{"compound": "amorphous gallium zinc oxide with an atomic Ga:Zn ratio of 1:2", "system": "O atom (bonded to 2 Ga and 2 Zn at 1.88 to 2.15 Å), pristine, quenched model 7", "method": "LAK on r2SCAN geometries", "remark": "such values missed their lab check; a learned potential made the glass", "C_Q (e²qQ/h) of ¹⁷O [MHz]": 3.49}
{"compound": "freestanding Hf0.5Zr0.5O2 membrane with (100) faces and 6 cation layers, derived from the polar oIII polymorph (Pca2_1)", "system": "c as polar axis, alternating Hf and Zr planes, 1×2 cell, no passivation, 2 Sm for Hf with 1 O vacancy per cell of 51 Å², dopants in the sub-surface cation layer at the face lower in vacuum level before doping", "method": "PBEsol on r2SCAN+rVV10 geometries", "remark": "the same calculation in r2SCAN+rVV10 missed its lab check; the doped film is only metastable with the dopants in the middle; includes a rearrangement of a face with the dopants in the middle", "E_seg (vs. film center, < 0 favorable) [eV per Sm]": -0.093}
{"compound": "addition W((CH3)3CN)2(N(CH3)2)2(g) + H2O(g) → W((CH3)3CNH)((CH3)3CN)(N(CH3)2)2(OH)(g)", "method": "r2SCAN-D4//ωB97X-D3(BJ)", "remark": "not checked against measurements", "enthalpy of the singlet transition state relative to the separated reactants at 298 K [kJ mol⁻¹]": 18.7}
{"compound": "gallium nitride", "system": "Os_Ga defect, charge 0, spin 1/2, about Cs symmetry, nucleus: Ga with 4 N at 1.94 to 1.97 Å, 3.32 Å from the atom with the most spin, mean of 2 alike", "method": "HSE06", "remark": "the isotropic part lacks core polarization", "gallium-69 hyperfine parameter along the principal axis of weakest coupling [MHz]": 29.0, "intermediate-magnitude principal value of the ⁶⁹Ga hyperfine tensor [MHz]": 29.4, "⁶⁹Ga principal hyperfine coupling constant (largest in magnitude) [MHz]": 34.1}
{"compound": "molybdenum mononitride", "space_group": "No. 62", "system": "V_Mo–C complex, C-N coordination number 1, off-lattice host N, incl. vacancy formation, μ_C from diamond, μ_Mo from the pure element", "method": "PBEsol on rescaled r2SCAN geometries", "remark": "not checked against measurements; the defect's cell may have distorted, which slightly raises its energy", "solution energy without ZPE correction [eV]": 4.06}
{"compound": "a-InGaZnO4 terminated by OH at an areal density of 6.9 nm⁻²", "system": "band of the O-H stretch of OH bonded to Ga (one mode per cell) at the reacting site before the step O-GaMe2* + H2O → O-GaMe(OH)* + CH4 (earlier: GaMe3 binds at O-H and loses Me as CH4), A_cell = 1.2 nm²", "method": "PBEsol", "remark": "one small patch, and a learned potential made the glass", "mean bond distance of the stretching bonds [Å]": 0.971}
{"compound": "Si-terminated MnP-type RhSi(011) with one Si atom replaced by Nb at a depth of 2.6 Å", "system": "lattice constants ordered b < a < c", "method": "rev-vdW-DF2", "remark": "this method missed its lab check on pure metals", "substitutional formation energy E_form (Nb supplied by solid niobium, Si removed to solid silicon) [eV]": 1.42}
{"compound": "amorphous Si4O5N2 network", "system": "reaction Si-N + H2 → Si-H + H-N of one molecule with one Si-N bond, site picked for a low transition state and a low product: 1.84 Å bond, attacked Si coordinated by 3 O and 1 N, leaving N coordinated by 3 Si at 110°, 142° to the bond", "method": "r2SCAN+rVV10", "remark": "this method missed its lab check on reaction energies; a learned potential made the glass", "product-state energy with the free molecule plus empty glass as the zero of energy (negative = more stable) [eV]": -1.49}
{"compound": "amorphous indium zinc oxide with an atomic In:Zn ratio of 1:5", "system": "O atom (bonded to 1 In and 3 Zn; 3.19 Å from the defect) at an O vacancy (charge 0; the missing O was bonded to 2 In and 2 Zn; nearest metals Zn at 1.7 Å, In at 1.9 Å, In at 2.3 Å, Zn at 2.3 Å and Zn at 2.9 Å)", "method": "LAK on r2SCAN geometries", "remark": "such values missed their lab check; a learned potential made the glass; it may ionize in a larger cell", "C_Q (e²qQ/h) of ¹⁷O [MHz]": -2.11}
{"compound": "gas-phase reaction ZrCl3(NiPr2)⁺ → ZrCl2(NiPr2)⁺ (rearranged) + Cl", "method": "ωB97M-V//ωB97X-D3(BJ)", "remark": "not checked against measurements", "E_diss at 0 K [eV]": 3.13}
{"compound": "Al7GaN8", "space_group": "No. 8", "system": "Nb_Al defect, ordered alloy, Wyckoff position 4b coordinated by 4 N atoms at 1.89 Å on average, using elemental reservoirs", "method": "r2SCAN with HSE06 band edges", "remark": "not checked against measurements", "formation energy with the Fermi level at midgap [eV]": 2.87, "equilibrium charge state for a mid-gap Fermi level [e]": 2}
{"compound": "monoclinic zirconium dioxide", "space_group": "No. 14", "system": "Ga_Zr-La_Zr pair, charge -1, spin 1/2, about C1 symmetry, nucleus: Zr with 7 O at 2.02 to 2.34 Å, 2.14 Å from the atom with the most spin", "method": "DD-PBE0 on HSE06 geometries", "remark": "this charge is never the stable one; the isotropic part lacks core polarization", "b(⁹¹Zr) (axial hf coupling, A∥ = a + 2b) [MHz]": -1.13}
{"compound": "aqueous oxidation of the Si-Si bond of Si(OSiH3)(SiH3)(OH)-SiH3 (a cluster model of silicon with oxygen) by peracetic acid", "system": "reactants plus 3 explicit H2O, etchant conc. 1 M, multistep oxidative route", "method": "PBE0-D3(BJ)/SMD//B3LYP-D4", "remark": "this method missed its lab check", "ΔG of the adduct intermediate with respect to the separate reactants at 25 °C [kJ mol⁻¹]": 61.7, "relative free energy ΔG of transition state 2 (Si–O formation with rupture of Si–Si and O–O) at 25 °C with the separated reactants taken as zero [kJ mol⁻¹]": 71.2}
{"compound": "amorphous CaMgSi2O6", "system": "one H2 molecule, at one cell's lowest site, centred 2.6 Å from the nearest atom of the undisturbed glass, closest contact H to O 2.42 Å, at rest", "method": "r2SCAN+rVV10", "remark": "a learned potential made the glass", "net AIM charge on the molecule [e]": -0.01, "bond length of the molecule [Å]": 0.753, "max. glass-atom displacement [Å]": 0.09, "deformation energy of the glass [eV]": 0.00}
{"compound": "BH3 adsorbed on Mo(321) precovered with 10.8 F per nm²", "system": "1.11 nm² cell", "method": "rev-vdW-DF2", "remark": "the layer rearranges into a higher form than its reference, and a lower one may exist", "q_Bader(ads) [e]": -0.61, "ΔWF on adsorption [eV]": 0.39, "harmonic ν_max of the adsorbate [cm^-1]": 2495}
{"compound": "gaseous SiH(NSi2H6)", "system": "name: (disilylamido)hydridosilicon", "method": "G0W0@ωB97X-D3(BJ)//ωB97X-D3(BJ)", "IE of occupied level 1, numbered from the top with degenerate levels merged [eV]": 9.0, "IE of occupied level 2, numbered from the top with degenerate levels merged [eV]": 10.8, "IE of occupied level 3, numbered from the top with degenerate levels merged [eV]": 12.3, "IE of occupied level 4, numbered from the top with degenerate levels merged [eV]": 12.3, "IE of occupied level 5, numbered from the top with degenerate levels merged [eV]": 12.8, "IE of occupied level 6, numbered from the top with degenerate levels merged [eV]": 13.2}
{"compound": "corundum (aluminum oxide)", "system": "C_O-Cu_i pair, charge 0, spin 1/2, about C1 symmetry, nucleus: Cu with 1 C at 1.91 Å, 5 O at 2.04 to 2.10 Å and 2 Al at 2.21 to 2.23 Å, part of the defect and with the most spin", "method": "HSE06", "remark": "transition-metal guests' couplings missed their lab check; much of the isotropic part may be the PAW potential's error; the orbital term is left out, and may be large", "⁶³Cu HFC principal component of least magnitude [MHz]": 241, "middle-magnitude principal ⁶³Cu HFCC [MHz]": 350, "⁶³Cu principal hyperfine coupling constant (largest in magnitude) [MHz]": 854, "core-shell contribution to the ⁶³Cu isotropic HFCC [MHz]": -90.8}
{"compound": "wurtzite ZnO", "space_group": "P63mc", "system": "Os on Zn's site, charge +1, spin 3/2, about Cs symmetry, nucleus: Zn with 4 O at 1.95 Å, 3.47 Å from the atom with the most spin, mean of 2 alike", "method": "PBEsol on HSE06 geometries", "remark": "the ground state is unsure; the isotropic part lacks core polarization", "⁶⁷Zn isotropic hyperfine interaction A_iso [MHz]": 9.30, "Zn-67 anisotropic HFCC A_dip (A∥ = A_iso + 2A_dip) [MHz]": 0.68}
{"compound": "bare Ta(110) slab", "system": "C atom (in C2H5Zn; bonded to 3 H and C) of reacted ZnEt2 (split into C2H5Zn (on Ta) and C2H5 (on Ta)), adsorbed at a surface density of 0.81 × 10¹⁴ per cm²", "method": "r2SCAN ΔSCF on r2SCAN+rVV10 geometries", "remark": "not checked against measurements; other products may be lower", "initial-state part of the C 1s shift (relative to C bonded to 3 H and C in gaseous ZnEt2, after adding the adsorbate-free surface's work function) [eV]": 0.55}
{"compound": "SrO:Be (rock salt, 2 Be_Sr in 16 f.u.)", "system": "a single unstressed quasi-random cell", "method": "r2SCAN+rVV10", "remark": "not checked against measurements", "energy with respect to 0.875 rock-salt SrO + 0.125 wurtzite BeO [meV per formula unit]": 213}
{"compound": "amorphous In-Ga-Zn oxide (In:Ga:Zn = 5:1:3)", "system": "O atom (bonded to 3 In; 3.73 Å from the defect) at an O vacancy holding one H (charge -1; as H on metal; the missing O was bonded to 3 In and 1 Zn; nearest metals In at 2.0 Å, In at 2.0 Å, Zn at 2.3 Å, In at 2.5 Å and In at 3.7 Å)", "method": "LAK on r2SCAN geometries", "remark": "such values missed their lab check; a learned potential made the glass; it may ionize in a larger cell; metals trap two of the electrons, and in HSE06 such forms are almost never as stable as charge +1", "C_Q (e²qQ/h) of ¹⁷O [MHz]": 5.70}
{"compound": "first transition state for Sn–O bond cleavage in Sn(OH)-OSnOH (SnO cluster model) by HF in water", "system": "3 further explicit waters, etchant at 1 mol/L, a path on which the metal first binds the new group; at this point: Sn-F forms", "method": "B3LYP-D4/C-PCM", "tin–oxygen separation along the bond to the leaving group [Å]": 2.186, "imaginary frequency (absolute value) [cm^-1]": 78, "Sn···F distance for the bond being formed [Å]": 2.828, "angle between the forming bond and the leaving-group bond [deg]": 134}
{"compound": "fluorinated (001) surface of monoclinic HfO2 with a bridging F coverage of 7.6 nm⁻²", "system": "C atom (in C4F5; bonded to 2 F and C; one of 2 alike) of reacted hexafluorobutadiene (split into C4F5 (on Hf and O) and F (on Hf)), adsorbed at a surface density of 0.95 × 10¹⁴ per cm²", "method": "HSE06 ΔSCF on r2SCAN+rVV10 geometries", "remark": "its lab check passed, but had no case like this; one of several forms of this termination; the surface is metastable, as it has a lower form; other products may be lower", "C 1s BE (vs. E_vac of the adsorbate-free surface, one-point calibration to experiment) [eV]": 295.35}
{"compound": "H interstitial in an amorphous Ga-Zn mixed oxide (Ga:Zn = 1:5 by moles of metal)", "system": "150-atom cell, configuration 7", "method": "HISS + transition-state theory with r2SCAN prefactors", "remark": "a learned potential made the glass; the activation energy is too high, to judge by measurements", "log₁₀ D_eff (cm² s⁻¹) at 200 °C, accounting for trapping in charge state -1, with the Fermi level at the conduction-band minimum": -17.0}
{"compound": "MgCp2 adsorbed on a free monolayer of h-BN", "system": "0.74 intact molecules per nm²", "method": "HSE06-D3//r2SCAN+rVV10", "remark": "not checked against measurements", "electronic adsorption energy ΔE_ads, exothermic negative [eV]": -0.44}
{"compound": "an extra F atom in amorphous Ta50C25N25", "system": "in one cell, at the highest saddle of the easiest endless path, with nearby atoms Ta 2.03, Ta 2.11, Ta 2.18 Å away", "method": "r²SCAN", "remark": "a learned potential made the glass", "Bader effective charge of F [e]": -0.82, "F partial volume (approx.) [Å3]": 9.7, "maximum host-atom displacement (N atom) [Å]": 1.15}
{"compound": "amorphous indium gallium zinc oxide with an atomic ratio of In:Ga:Zn = 1:4:1", "system": "O atom (bonded to 2 Ga and 1 Zn; 2.54 Å from the defect) at an O vacancy holding one H (charge -1; as H on metal; the missing O was bonded to 3 Ga and 1 Zn; nearest metals Ga at 1.5 Å, Ga at 1.8 Å, Zn at 2.2 Å, Ga at 2.4 Å and Zn at 3.4 Å)", "method": "r²SCAN", "remark": "not checked against measurements; a learned potential made the glass; it may ionize in a larger cell; metals trap two of the electrons, and in HSE06 such forms are almost never as stable as charge +1; without the cell's charged background, about 0.2 eV higher per unit of positive charge; with the core hole its sign may differ", "initial-state chemical shift of the O 1s binding energy from its mean in the defect-free film [eV]": 0.08, "O 1s binding energy shift in the initial-state approximation, relative to the same atom without the defect [eV]": 0.17}
{"compound": "LaCl3(10-10) facet", "system": "reaction La(CF3COO)2* + Cl* → La vacancy + LaCl(CF3COO)2(g) at a top La atom (originally bonded to 8 Cl), A = 1.96 nm² per surface cell", "method": "ωB97M-V//r2SCAN+rVV10", "remark": "not checked against measurements", "E_des(etch product) [eV]": 5.57}
{"compound": "the aqueous oxidation of the Ge-Ge bond of GeH2(GeH3)-GeH3 (a cluster model of germanium) by HO2⁻", "system": "no further explicit waters, etchant at 1 mol/L, one-step oxidation", "method": "ωB97M-V/SMD//B3LYP-D4", "remark": "this method missed its lab check; with so few waters the barrier may be far off; ωB97M-V's barriers for Ge and SiGe are far above those from measured etch rates", "Gibbs free energy barrier at 25 °C (largest rise from the reactants or any preceding minimum) [kJ mol⁻¹]": 88.8, "lg(k/s⁻¹) per bond from Eyring theory at 25 °C and c(etchant) = 1 mol/L": -2.8, "log10 k_Eyring (second order, per bond, k in L mol⁻¹ s⁻¹, dilute limit, 25 °C)": -2.8}
{"compound": "amorphous indium gallium oxide with an atomic In:Ga ratio of 2:1", "system": "O atom (neighbours In at 2.08 Å (which has 5 O), In at 2.09 Å (5 O), In at 2.24 Å (6 O); 2.63 Å from the defect) at an O vacancy (charge +2; the missing O was bonded to 2 In and 1 Ga; nearest metals Ga at 2.1 Å, In at 2.3 Å, In at 2.4 Å, In at 3.4 Å and In at 3.6 Å), broadened by 1 eV, energy scale aligned to the experimental peak of ZnO", "method": "r2SCAN with half a core hole", "remark": "such values missed their lab check; a learned potential made the glass", "O K-edge absorption onset at a cross section of 0.25 Mb [eV]": 530.81, "O K-edge XAS intensity-weighted average energy (IWAE, 528–548 eV) [eV]": 538.14, "photon energy of the 1st of 4 absorption maxima at the oxygen K edge [eV]": 533.3, "energy position of oxygen K-edge XANES peak 2 of 4 [eV]": 538.3, "O K-edge absorption peak energy (3rd of 4 peaks) [eV]": 543.3, "O K-edge XAS peak position (4th of 4 peaks) [eV]": 546.7}
{"compound": "Ta2O5 (amorphous, 4.7 surface OH per nm²)", "system": "surface O atom (bonded to 2 Ta, and to Ti of the adsorbate; 2.6 Å below the adsorbate-free surface's top heavy atom) beside the adsorbed product of the step O-Ti(OiPr)3* + H2O → O-Ti(OH)(OiPr)2* + iPrOH (earlier: Ti(OiPr)4 binds at O-H and loses OiPr as iPrOH), adsorbed at a surface density of 0.79 × 10¹⁴ per cm²", "method": "r2SCAN ΔSCF on r2SCAN+rVV10 geometries", "remark": "its lab check passed, but had no case like this; one small patch, and a learned potential made the glass; the surface is metastable, as it has a lower form; the product may have lower forms", "O 1s BE (vs. E_vac of the adsorbate-free surface, one-point calibration to experiment) [eV]": 535.51, "O 1s binding energy shift relative to the substrate peak [eV]": 0.28, "O 1s initial-state shift vs. the substrate line [eV]": 0.26, "final-state component of the O 1s CLS (referenced to the substrate line) [eV]": 0.02}
{"compound": "amorphous indium gallium zinc oxide with an atomic ratio of In:Ga:Zn = 1:1:4", "system": "Zn atom (with a share of the trapped electrons; neighbours O at 1.99, 1.99 and 2.10 Å; nearest metal In at 2.63 Å; 2.35 Å from the defect) at interstitial H (charge -1; as a hydroxyl; nearest metals Zn at 2.3 Å, Zn at 2.7 Å, Zn at 2.7 Å, Ga at 2.8 Å and In at 2.8 Å)", "method": "r2SCAN ΔSCF", "remark": "not checked against measurements; a learned potential made the glass; metals trap two of the electrons, and in HSE06 such forms are almost never as stable as charge +1; includes a lasting rearrangement of the glass; without the cell's charged background, about 0.2 eV higher per unit of positive charge", "zinc 2p core-level binding energy minus its mean value in the film without defects [eV]": 0.36}